Task: estimate the HSE06 result for the Cd_Ga defect (site 3 of 5) in orthorhombic InGa₅AlP₇ (indium gallium aluminum phosphide) (Imm2) (substitution level 1/10).
Answer: theoretical widest gap near the Fermi level 1.722 eV and theoretical gap between filled and empty levels 0.000 eV

Q: What does PBEsol give for AgAuIn2Sn2 (P-4m2)?
A: The volume is 24.1 Å³ per atom.

Q: What does r²SCAN give for Ga substituting for Si in MgCu2SiS2Se2 (Fmm2) (1 in 4)?
A: The substitution energy is -0.03 eV.

Task: estimate the r2SCAN+rVV10 result for the (001) surface of TlMnCl3 (Pnma) (21.7 Å film).
Answer: surface energy 0.27 J/m²

Task: estimate the HSE06 result for the (010) facet of orthorhombic magnesium ditelluride (Pnnm) (thickness t = 17.6 Å).
Answer: electron affinity 3.82 eV

Q: What does r2SCAN+rVV10 give for Ta2Ru3Pd3 (Pmmm)?
A: The density of states within about 0.4 eV of the Fermi level is 0.663 states/eV per atom.

Q: What does vdW-DF2 give for the Sc_Y× defect in orthorhombic intermetallic YSc₂Cu (Cmcm) (vs. pure elements, 32 atoms/cell) (remark: doubtful: it includes the strain energy of another functional's geometry)?
A: The defect formation energy is 0.17 eV.

Task: estimate the vdW-DF3-opt2 result for the Bᵢ× defect in orthorhombic Y₃AsS₂ (Immm) (vs. pure elements, 30 atoms/cell) (remark: doubtful: it includes the strain energy of another functional's geometry).
Answer: defect formation energy 2.78 eV

Task: estimate the HSE06 result for the (101̄0) facet of trigonal BaLa₂Se₃ (barium lanthanum selenide) (P3̄m1) (thickness t = 15.0 Å).
Answer: density of states within about 0.2 eV of the Fermi level 0.450 states/eV per atom

Experiment gives undoped MgTiO3 (R-3) a band gap of 3.7 eV (298 K).
Task: estimate the HSE06 result for the Hf_Mg defect in geikielite (magnesium metatitanate) (substitution level 1/8).
Answer: theoretical widest gap near the Fermi level 4.130 eV, theoretical gap between filled and empty levels 0.501 eV, net spin moment of the cell 2 μB and largest spin moment on one atom 0.306 μB

Task: estimate the PBEsol result for the (100) facet of tetragonal CeNiSb₂ (cerium nickel antimonide) (P4/nmm) (thickness t = 13.0 Å).
Answer: mean distance to the nearest neighbour 2.705 Å, distance between the film's outermost nuclei 11.45 Å and shortest distance between two atoms 2.478 Å

Task: estimate the HSE06 result for the (100) facet of tetragonal Ag₂KSbSe₄ (I4̄2m) (thickness t = 14.0 Å) (remark: doubtful: the cells may differ in a second way, such as a distortion that only some of them made, so their differences needn't come from the stated change).
Answer: theoretical smallest direct gap 1.474 eV

Task: estimate the PBEsol result for the (001) facet of tetragonal intermetallic Ir₅Rh₄ (I4/mmm) (thickness t = 5.7 Å) (remark: doubtful).
Answer: density of states within about 0.2 eV of the Fermi level 1.438 states/eV per atom

Q: What does r²SCAN give for cubic Nb₃S (niobium sulfide) (Pm3̄n)?
A: The density of states within about 0.4 eV of the Fermi level is 0.509 states/eV per atom, the shear modulus (Hill average) is 79.38 GPa, the Young's modulus (Hill average) is 206.3 GPa, the elastic constant C11 is 279.7 GPa, the elastic constant C12 is 117.7 GPa and the elastic constant C44 is 78.31 GPa.

Q: What does PBEsol give for rhombohedral ZrCo₃B₂ (zirconium cobalt boride) (R3̄m)?
A: The density of states within about 0.4 eV of the Fermi level is 0.560 states/eV per atom.

Q: What does r²SCAN give for In substituting for Ga (4-fold site) in Ga2Al4N3P3 (P3m1) (1 in 8)?
A: The lattice constant a is 3.509 Å, the lattice constant c is 17.21 Å, the mean distance from the doped site to its 4 nearest neighbours is 2.418 Å and the change in volume per atom is 1.056 %.

Task: estimate the HLE17 result for ZrTa2Nb3 (P4/mmm).
Answer: density of states within about 0.4 eV of the Fermi level 1.520 states/eV per atom

Q: What does HSE06 give for the (100) facet of monoclinic intermetallic V₅Mo₂ (C2/m) (thickness t = 13.4 Å)?
A: The work function is 3.87 eV.

Q: What does MACE-MPA-0 (machine-learned potential) give for the (112̄0) facet of rhombohedral intermetallic La₂Zr₃Zn₂ (R3m) (thickness t = 12.7 Å)?
A: The surface energy is 0.99 J/m².

Q: What does HSE06 give for rhombohedral Zn₄Si₃GeO₁₂ (R3)?
A: The energy of formation is -1.99 eV per atom.

Task: estimate the HSE06 result for monoclinic WTiTaZrC₄ (Cm).
Answer: volume 10.9 Å³ per atom

Task: estimate the LDA result for Ba2InO4 (I4/mmm) (remark: without LO-TO splitting).
Answer: top optical phonon 640 cm⁻¹

As measured, undoped Mo3S4 (Mo6PbS8 type, R-3) has a band gap of 0 eV (a metal, no gap).
Task: estimate the r2SCAN-L result for the O_S defect (4-fold site) in Chevrel-phase Mo₃S₄ (substitution level 1/16).
Answer: theoretical widest gap near the Fermi level 0.545 eV and theoretical gap between filled and empty levels 0.000 eV

Q: What does HSE06 give for the Se_Cl× defect in a sheet of AsSeCl (36 atoms per supercell)?
A: The theoretical widest gap near the Fermi level is 1.823 eV and the theoretical gap between filled and empty levels is 0.000 eV.